Calculated properties

orthorhombic intermetallic SrAu5Sn2 (Immm, No. 71) by DFT-r2SCAN => interband ε2 (3 eV) 8.3, interband ε2 (5 eV) 5.1
monoclinic Na2PtCl2F4 (C2/m, No. 12) by DFT-r2SCAN => nearest neighbours (Pt–F) 1.95 Å, nearest neighbours (Pt–Cl) 2.31 Å, nearest neighbours (Na–F) 2.32 Å
triclinic C38H28N2O8 (P-1, No. 2) by r²SCAN+rVV10 shifted to the HSE06 gap => refractive index at 589 nm (nearly perpendicular to the ab plane) 1.72, refractive index at 589 nm (at 13° from a) 1.86, refractive index at 589 nm (at 5° from b) 1.95
monoclinic Cs2ThCl4F2 (C2/m, No. 12) by r²SCAN+rVV10 => hole mass (at 18° from [101]) 2.3 m_e, hole mass (along b) 6.6 m_e, hole mass (at 21° from [10−1]) 14 m_e
monoclinic Bi2Cu(SeO3)4 (P2_1/c, No. 14) by r²SCAN shifted to the HSE06 gap => refractive index at 589 nm (nearly perpendicular to the bc plane) 1.95, refractive index at 589 nm (along b) 1.96, refractive index at 589 nm (at 4° from c) 2.03
orthorhombic MgTeO4 (Cmmm, No. 65) by DFT-r2SCAN => mean Bader charge (Mg) 1.77 e, mean Bader charge (Te) 3.42 e, mean Bader charge (O) -1.30 e
BaAg2AsSe4 (I222) by r²SCAN+rVV10 => formation energy -0.65 eV per atom
monoclinic intermetallic La6Ir2PtAu3 (C2/m, No. 12) by DFT-r2SCAN => elastic constant (C44) 32.9 GPa, elastic constant (C55) 33.0 GPa, elastic constant (C66) 26.6 GPa, elastic constant (C15) -10.4 GPa, elastic constant (C25) 11.1 GPa, elastic constant (C35) 0.4 GPa
Ti4TaAl3 (P4/mmm) by DFT-r2SCAN => log moment slope with log volume 16.1, hydrostatic bulk modulus 124 GPa
BaCaGaGe (Amm2) by DFT-r2SCAN => bulk modulus 32 GPa
tetragonal Sr4CaS5 (strontium calcium sulfide) (I4/mmm, No. 139) by r²SCAN+rVV10 => shear modulus 37.2 GPa, Young's modulus 91.3 GPa, Poisson ratio 0.23, density 3.46 g/cm³, hydrostatic bulk modulus 55.7 GPa, universal anisotropy index 0.53
orthorhombic Cs5Au2HCl (Cmcm, No. 63) by r²SCAN+rVV10 => electrons per atom (filled shells, Cs 5p) 6.0, band centre from the Fermi level (filled shells, Cs 5p) -10.99 eV, electrons per atom (filled shells, Au 5d) 9.9, band centre from the Fermi level (filled shells, Au 5d) -4.48 eV, electrons per atom (filled shells, H 1s) 1.6, band centre from the Fermi level (filled shells, H 1s) -3.04 eV